- MgZn7O8 (space group Cm), vacant O site: r2SCAN, against HSE06's band edges donor energy level below the bottom of the conduction band 1.20 eV, trap depth of the deepest defect level, relative to the nearest band edge 1.20 eV
- Al2BiP (space group I-42d), C at an interstitial site: r2SCAN+rVV10, against HSE06's band edges donor energy level below the bottom of the conduction band 1.21 eV, energy of the defect's acceptor level (E_VBM = 0) 0.91 eV, trap depth of the deepest defect level, relative to the nearest band edge 0.55 eV
- cubic perovskite strontium germanate, vacant O site: a hydrogen-like model (on r2SCAN's band mass) (remark: a hydrogen-like estimate) donor energy level below the bottom of the conduction band 0.01 eV, trap depth of the deepest defect level, relative to the nearest band edge 0.02 eV
- cuprite (cuprous oxide), O-site Ge: r2SCAN, against HSE06's band edges donor energy level below the bottom of the conduction band 1.14 eV, energy of the defect's acceptor level (E_VBM = 0) 1.52 eV, trap depth of the deepest defect level, relative to the nearest band edge 0.88 eV
- wurtzite zinc oxide, Zn-site Au: r2SCAN, against HSE06's band edges donor energy level below the bottom of the conduction band 1.70 eV, energy of the defect's acceptor level (E_VBM = 0) 1.64 eV, trap depth of the deepest defect level, relative to the nearest band edge 0.88 eV, peak emission energy E_em of the defect 1.18 eV, classical capture barrier 0.75 eV
- BeGeAsP (space group Cc), vacant Be site: r2SCAN, against HSE06's band edges donor energy level below the bottom of the conduction band 1.24 eV, energy of the defect's acceptor level (E_VBM = 0) 0.57 eV, trap depth of the deepest defect level, relative to the nearest band edge 0.57 eV
- Zr3Pt3Sb4 (space group I-43d), Pt-site Mn: r2SCAN, against HSE06's band edges donor energy level below the bottom of the conduction band 0.79 eV, energy of the defect's acceptor level (E_VBM = 0) 0.39 eV, peak emission energy E_em of the defect 0.61 eV, classical capture barrier 0.95 eV
- Sr2Bi2Se5 (space group P-3m1), N at an interstitial site: r2SCAN+rVV10, against HSE06's band edges donor energy level below the bottom of the conduction band 1.11 eV, energy of the defect's acceptor level (E_VBM = 0) 0.43 eV, trap depth of the deepest defect level, relative to the nearest band edge 0.43 eV